Simulation summary

Task: estimate the r²SCAN result for ordered Ge0.5Sn0.5S [Amm2].
Answer: harmonic average of the effective mass of holes over crystal directions 0.167 m_0

Task: estimate the LDA result for Na2YInI6 [R3].
Answer: harmonic average of the effective mass of holes over crystal directions 4.401 m_0

Q: What does LAK give for CsK2Nb3O9 [P3m1]?
A: The harmonic average of the effective mass of holes over crystal directions is 1.825 m_0.

Q: What does PBEsol+D3(BJ) give for K2AgPO4 [I-42m]?
A: The harmonic average of the effective mass of holes over crystal directions is 1.737 m_0.

Q: What does PBEsol give for ScNiAs [F-43m]?
A: The harmonic average of the effective mass of holes over crystal directions is 0.307 m_0, the Hill shear modulus is 74.52 GPa, the isotropic Young's modulus in the Voigt–Reuss–Hill (VRH) scheme is 187.6 GPa, the C11 is 222.4 GPa and the C12 is 82.88 GPa.

Task: estimate the PBEsol+D3 result for MgHgZn3Se5 [R3m].
Answer: harmonic average of the effective mass of holes over crystal directions 0.214 m_0

Q: What does rMGGAC give for Li2Al2Se3Te [C2] (remark: doubtful)?
A: The harmonic average of the effective mass of holes over crystal directions is 0.729 m_0.

Q: What does r²SCAN+D3(BJ)-ATM give for ordered Cd0.6Zn0.4Te [Imm2]?
A: The harmonic average of the effective mass of holes over crystal directions is 0.251 m_0.

Q: What does TASK give for CsBaSrO6I [R3] (remark: doubtful)?
A: The harmonic average of the effective mass of holes over crystal directions is 3.722 m_0.

Q: What does LDA give for Zn4Mg2Se4TeS [Cm] (remark: doubtful)?
A: The harmonic average of the effective mass of holes over crystal directions is 0.417 m_0.

Task: estimate the TASK result for BVO4 [I4_1/amd].
Answer: harmonic average of the effective mass of holes over crystal directions 1.838 m_0

Task: estimate the SG4 result for Be2Zn2Te3S [Pm].
Answer: harmonic average of the effective mass of holes over crystal directions 0.392 m_0, maximum zone-centre vibrational frequency of the computational cell 539.4 cm-1 and energy of mixing ΔE_mix (reference states: BeZnTe2 and BeZnS2, both in space group Pmn21) 52.67 meV atom⁻¹

Task: estimate the rVV10 result for Bi2STeI2 [P3m1].
Answer: harmonic average of the effective mass of holes over crystal directions 0.787 m_0, Hill shear modulus 11.41 GPa, isotropic Young's modulus in the Voigt–Reuss–Hill (VRH) scheme 29.61 GPa, C11 48.28 GPa and C12 21.00 GPa

Q: What does r²SCAN give for BeCdGeS2O2 [C2]?
A: The harmonic average of the effective mass of holes over crystal directions is 0.736 m_0, the maximum zone-centre vibrational frequency of the computational cell is 808.8 cm-1 and the energy of mixing ΔE_mix (reference states: BeCdGeO4 and BeCdGeS4, both in space group I-4) is 39.09 meV atom⁻¹.

Task: estimate the WC result for TiSiO4 [I-4] (remark: doubtful).
Answer: harmonic average of the effective mass of holes over crystal directions 1.591 m_0

Q: What does r²SCAN give for CaHfN2 [I-42d]?
A: The harmonic average of the effective mass of holes over crystal directions is 1.345 m_0.

Q: What does r²SCAN give for LaPbO2Cl [P2_1/m]?
A: The harmonic average of the effective mass of holes over crystal directions is 1.641 m_0.

Q: What does PBEsol give for Ba2AuInO4 [P4/mmm] (remark: doubtful)?
A: The harmonic average of the effective mass of holes over crystal directions is 1.851 m_0.

Q: What does PBEsol give for Y2SeH4 [R-3m]?
A: The harmonic average of the effective mass of holes over crystal directions is 0.097 m_0, the Hill shear modulus is 62.86 GPa, the isotropic Young's modulus in the Voigt–Reuss–Hill (VRH) scheme is 152.5 GPa, the C11 is 194.0 GPa and the C12 is 48.85 GPa.

Q: What does r²SCAN give for Cu2CdSiSe3Te [Cm]?
A: The harmonic average of the effective mass of holes over crystal directions is 0.270 m_0.

Q: What does r²SCAN give for ordered Sn0.25Ge0.375Si0.375 [Cm]?
A: The harmonic average of the effective mass of holes over crystal directions is 0.102 m_0, the maximum zone-centre vibrational frequency of the computational cell is 394.0 cm-1 and the energy of mixing ΔE_mix (reference states: Ge5Si3 and Sn5Si3, both in space group Cm) is 16.24 meV atom⁻¹.

Task: estimate the r²SCAN+SOC result for ordered Mg0.5Hg0.5Te [Pmn2_1].
Answer: harmonic average of the effective mass of holes over crystal directions 0.191 m_0

Q: What does r²SCAN give for Mg2CdHgTe4 [Pm]?
A: The harmonic average of the effective mass of holes over crystal directions is 0.366 m_0, the maximum zone-centre vibrational frequency of the computational cell is 265.6 cm-1 and the energy of mixing ΔE_mix (reference states: MgCdTe2 and MgHgTe2, both in space group Amm2) is 0.044 meV atom⁻¹.

Q: What does r²SCAN+rVV10 give for Sb4Te4SeS [P2/m] (remark: doubtful: the gap is so narrow that the bands may be inverted)?
A: The harmonic average of the effective mass of holes over crystal directions is 0.092 m_0.